Calculated properties

Calculations on the L12 FeNi₃(111) surface [No. 221] (film 4.0 angstroms in thickness) with PBEsol yield a surface energy of 2.37 J/m². With PBEsol, we obtain for the Ag₃Al₄(112̄0) surface [No. 160] (film 5.8 angstroms in thickness) a surface energy of 1.05 J/m². Calculations on the InGa₃AlP₅(112̄0) surface [No. 160] (film 5.9 angstroms in thickness) with PBEsol yield a surface energy of 0.88 J/m². Calculations on the (100) surface of InCl [Cmcm] (6.4 Å film) with LDA (remark: doubtful: it includes the strain energy of another functional's geometry) yield a surface energy of 0.34 J/m². Calculations on the TaSiAs(100) surface [No. 129] (film 7.0 angstroms in thickness) with PET-OMAD-S (machine-learned potential) yield a surface energy of 2.07 J/m². With PBE, we obtain for the TaNbBi₂(010) surface [No. 44] (film 7.8 angstroms in thickness) a surface energy of 0.32 J/m². Calculations on the orthorhombic dibismuth triselenide(100) surface [No. 62] (film 11.7 angstroms in thickness) with PET-OMAD-S (machine-learned potential) yield a surface energy of 0.13 J/m². With PBEsol, we obtain for the marcasite-type iron diphosphide(010) surface [No. 58] (film 8.4 angstroms in thickness) (remark: doubtful) a surface energy of 2.08 J/m². Calculations on the (010) surface of LiAsSe2 [Cc] (5.4 Å film) with PET-OMAD-S (machine-learned potential) yield a surface energy of 0.15 J/m². Calculations on the rocksalt lithium bromide(001) surface (film 8.3 angstroms in thickness) with PET-OMat-S (machine-learned potential) yield a surface energy of 0.10 J/m². In the lab, Ti (P63/mmc) shows a mean surface energy of 1.7 J/m². Calculations on the hcp titanium(0001) surface (film 13.8 angstroms in thickness) with PBE yield a surface energy of 1.97 J/m². With PBE+D3(BJ)-ATM, we obtain for the (10-10) surface of PtTe2 [P-3m1] (14.0 Å film) a surface energy of 0.85 J/m². Calculations on the Pt₂Ni₃Cu(001) surface [No. 10] (film 6.2 angstroms in thickness) with PET-OMat-S (machine-learned potential) yield a surface energy of 1.54 J/m². Calculations on the CaMg₂Sb₂(101̄1) surface [No. 164] (film 14.2 angstroms in thickness) with SevenNet-0 (machine-learned potential) yield a surface energy of 0.54 J/m². With PBE, we obtain for the hafnium zirconate(100) surface [No. 59] (film 5.4 angstroms in thickness) (remark: doubtful: it includes the strain energy of another functional's geometry) a surface energy of 1.76 J/m². Calculations on the NaSbTe₂(112̄0) surface [No. 156] (film 7.8 angstroms in thickness) with PBEsol (remark: doubtful: the cells may differ in a second way, such as a distortion that only some of them made, so their differences needn't come from the stated change) yield a surface energy of 0.09 J/m². With SevenNet-l3i5 (machine-learned potential), we obtain for the Pb₅SSe₄(100) surface [No. 71] (film 8.7 angstroms in thickness) a surface energy of 0.22 J/m². Calculations on the Rb₂Cs₂Se₃S₃(010) surface [No. 8] (film 11.9 angstroms in thickness) with PBE yield a surface energy of 0.18 J/m². With PBE, we obtain for the AlGa₂N₃(101̄0) surface [No. 164] (film 5.2 angstroms in thickness) a surface energy of 2.50 J/m². Calculations on the AlB₂P₃(112̄0) surface [No. 156] (film 5.1 angstroms in thickness) with PBE+D3 (remark: doubtful: it includes the strain energy of another functional's geometry) yield a surface energy of 1.27 J/m². Calculations on the TiWGe₂Si₂(110) surface [No. 22] (film 4.1 angstroms in thickness) with r²SCAN (remark: doubtful: it includes the strain energy of another functional's geometry) yield a surface energy of 1.21 J/m². With PET-OMat-S (machine-learned potential), we obtain for the Cr₃Fe₂(100) surface [No. 12] (film 17.1 angstroms in thickness) a surface energy of 3.00 J/m². In experiments on the (110) surface of GaAs (F-43m), the surface energy is 0.86 J/m² (zinc-blende, (110) face). With PBEsol, we obtain for the cubic gallium monoarsenide(110) surface (film 4.1 angstroms in thickness) (remark: doubtful: it includes the strain energy of another functional's geometry) a surface energy of 0.58 J/m². Calculations on the BaSrO₂(112̄0) surface [No. 166] (film 5.7 angstroms in thickness) with rigid-ion Morse (force field) yield a surface energy of 1.02 J/m². Calculations on the (10-11) surface of Y2TeO6 [R-3] (14.7 Å film) with MACE-MPA-0 (machine-learned potential) yield a surface energy of 0.76 J/m². Calculations on the PdBiSb(001) surface [No. 2] (film 6.3 angstroms in thickness) with PET-OMat-S (machine-learned potential) yield a surface energy of 0.25 J/m². With LDA, we obtain for the (110) surface of CoCuAl2 [P4/mmm] (10.1 Å film) (remark: doubtful: it includes the strain energy of another functional's geometry) a surface energy of 1.88 J/m². Calculations on the Li₃In(110) surface [No. 225] (film 4.7 angstroms in thickness) with PBE yield a surface energy of 0.56 J/m². With PET-OMAD-S (machine-learned potential), we obtain for the cubic cadmium difluoride(110) surface (film 7.7 angstroms in thickness) a surface energy of 0.59 J/m². With PET-OMat-S (machine-learned potential), we obtain for the high-pressure cubic palladium difluoride(001) surface (film 7.9 angstroms in thickness) (remark: doubtful: the cells may differ in a second way, such as a distortion that only some of them made, so their differences needn't come from the stated change) a surface energy of -0.18 J/m². Calculations on the alpha-zirconium monosilicide(010) surface (film 5.7 angstroms in thickness) with PBEsol yield a surface energy of 2.03 J/m². Measurements on TiO2 (rutile, P42/mnm) find a mean surface energy of 2.2 J/m² (surface enthalpy). Calculations on the rutile titanium(IV) oxide(001) surface (film 4.4 angstroms in thickness) with revPBE (remark: doubtful: it includes the strain energy of another functional's geometry) yield a surface energy of 1.67 J/m².